Calculations on H2 adsorbed on a full inhibitor layer of butyl(dimethylamino)dimethylsilane (bound by SiMe2(nBu)(NMe2) + H* → SiC6H15* + C2H7N; 0.7 per nm²) on methyl-terminated amorphous SiO2 with residual OH (2.8 Si-CH3 and 1.4 OH per nm²), a model of SiOCH (lateral cell area: 1.45 nm²) with r2SCAN+rVV10 (remark: this method missed its lab check on layers' densities and losses; one patch of a glass that a learned potential made; the slab may have a lower form) yield a molecular adsorption energy (negative if bound) of -0.03 eV. With optB88-vdW//r2SCAN+rVV10, we obtain for N,N-dimethylaniline adsorbed on pristine Ru(0001) (lateral cell area: 1.01 nm²) (remark: not checked against measurements) a molecular adsorption energy (negative if bound) of -2.86 eV. Calculations on tetrakis(tert-butoxo)hafnium adsorbed on a full inhibitor layer of acetic acid (bound by AcOH → C2H3O2* + ½ H2; 7.4 per nm²), less one molecule per cell, on pristine W(110) (lateral cell area: 1.48 nm²) with rev-vdW-DF2//r2SCAN+rVV10 (remark: not checked against measurements) yield a molecular adsorption energy (negative if bound) of -0.52 eV. With HSE06-D3(BJ)//r2SCAN+rVV10, we obtain for tetrakis(dimethylamido)hafnium adsorbed on a full inhibitor layer of 1,2,4-triazole (bound by triazole + OH* → C2H2N3* + H2O; 4.2 per nm²) on amorphous HfO2 with 6.7 OH/nm² (lateral cell area: 1.19 nm²) (remark: not checked against measurements; one patch of a glass that a learned potential made) a molecular adsorption energy (negative if bound) of -1.31 eV. With r2SCAN+rVV10, we obtain for trichloro(cyclopentadienyl)hafnium adsorbed on pristine Mo(110) (lateral cell area: 1.12 nm²) (remark: the adsorbed molecule has a nearly broken bond) a molecular adsorption energy (negative if bound) of -3.25 eV. With optB88-vdW//r2SCAN+rVV10, we obtain for MoCl5 adsorbed on a full inhibitor layer of acetylacetone (enol) (bound by Hacac + OH* → C5H7O2* + H2O; 3.6 per nm²) on amorphous Al2O3 with 7.2 OH/nm² (lateral cell area: 1.11 nm²) (remark: not checked against measurements; one patch of a glass that a learned potential made; the adsorbed precursor is ionized, so this holds only at about one per cell; the slab has a lower form) a molecular adsorption energy (negative if bound) of -1.07 eV. Calculations on H2 adsorbed on amorphous Ta2O5 with 4.7 OH per nm², carrying the product of O-H* + Ru(dmbd)(CO)3 → O-Ru(CO)3(dmbd·H)* (1.27 nm² cell) with ωB97M-V//r2SCAN+rVV10 (remark: not checked against measurements; one patch of a glass that a learned potential made; the precursor's own reaction is doubtful; the slab has a lower form) yield a molecular adsorption energy (negative if bound) of -0.14 eV. With r2SCAN+rVV10, we obtain for dicarbonyl(cyclopentadienyl)(ethyl)ruthenium adsorbed on hydroxylated monoclinic ZrO2(-111) with 4.5 bridging OH nm⁻² (lateral cell area: 1.33 nm²) (remark: not checked against measurements) a molecular adsorption energy (negative if bound) of -0.96 eV. With r2SCAN+rVV10, we obtain for 1,3-dimethylimidazol-2-ylidene adsorbed on pristine Cu(111) (lateral cell area: 0.88 nm²) a molecular adsorption energy (negative if bound) of -1.77 eV. Calculations on HfCl4 adsorbed on a full inhibitor layer of hexafluoroacetylacetone (enol) (bound by Hhfac + NH2* → C5HO2F6* + NH3; 1.7 per nm²) on a-Si3N4 surface bearing 4.3 NH2 groups and 4.3 NH groups per nm² (lateral cell area: 1.16 nm²) with r2SCAN+rVV10 (remark: not checked against measurements; one patch of a glass that a learned potential made; the slab has a lower form) yield a molecular adsorption energy (negative if bound) of -0.90 eV. With RPBE//r2SCAN+rVV10, we obtain for (tert-butyl)(dimethylamino)dimethylsilane adsorbed on TiN(100) (clean surface) (lateral cell area: 1.16 nm²) (remark: not checked against measurements) a molecular adsorption energy (negative if bound) of 0.81 eV. With rev-vdW-DF2//r2SCAN+rVV10, we obtain for tricarbonyl(trimethylenemethane)ruthenium adsorbed on a full inhibitor layer of acetylacetone (enol) (bound by Hacac + OH* → C5H7O2* + H2O; 2.0 per nm²), less one molecule per cell, on amorphous TiO2 with 4.1 OH per nm² (1.46 nm² cell) (remark: not checked against measurements; one patch of a glass that a learned potential made) a molecular adsorption energy (negative if bound) of -0.62 eV.